Simulation summary

At the PET-OMat-S (machine-learned potential) level, GeNiPdSiTi (space group Imm2) shows an energy of mixing from TiNi2SiGe and TiPd2SiGe in the I4mm structure of 22.83 meV/atom.
According to rVV10, Br$_{4}$CrLi (space group P2/m) has a volume of 24.6 Å³ per atom.
According to hybrid DFT (HSE06), the (11$\bar{2}$0) CaLa$_{2}$P surface (space group R$\bar{3}$m) (film thickness 6.0 Å) has a density of states within about 0.2 eV of the Fermi level of 1.157 states/eV per atom.
At the hybrid DFT (HSE06) level, the (100) Au$_{2}$Ba$_{8}$P surface (space group C2/m) (film thickness 13.2 Å) (remark: doubtful: it includes the strain energy of another functional's geometry) shows a surface energy of 0.18 J/m².
According to r2SCAN+SOC, Ba2Zn3In2 (space group C2/m) has a density of states within about 0.4 eV of the Fermi level of 0.671 states/eV per atom.
At the hybrid DFT (HSE06) level, Hf$_{5}$N$_{6}$Ti (space group P2/m) shows a density of states within about 0.4 eV of the Fermi level of 0.279 states/eV per atom.
According to HSEsol, the (010) BaMg$_{2}$S$_{3}$ surface (space group Immm) (film thickness 10.3 Å) has a calculated smallest direct gap of 3.008 eV.
According to DFT (r2SCAN), a neutral Sb-on-Se antisite in La4SbP2Se (space group P2/m) (32-atom cell) has a mean outward shift of the defect site's first shell of neighbours of 0.035 Å and a largest shift of a host atom of 0.044 Å.
According to r2SCAN+SOC, Li$_\text{Zn}$ in Rh$_{3}$Zn (space group I4/mmm) (on 1 of 8 sublattice sites) has a density of states within about 0.4 eV of the Fermi level of 0.838 states/eV per atom.
According to DFT (r2SCAN), the (101) surface of TiCuSn4 (space group P4/mcc) (8.4 Å film) has a work function of 4.17 eV.
At the BEEF-vdW level, P$_\text{As}$ in AsSb$_{4}$Te$_{7}$ (space group P$\bar{3}$m1) (on 1 of 4 sublattice sites) shows a density of states within about 0.4 eV of the Fermi level of 0.371 states/eV per atom.
At the DFT (r2SCAN) level, Hf substituting for Zr (6-fold site) in Zr3W3Al2C4 (space group P-3m1) (1 in 12) shows a density of states within about 0.4 eV of the Fermi level of 0.353 states/eV per atom.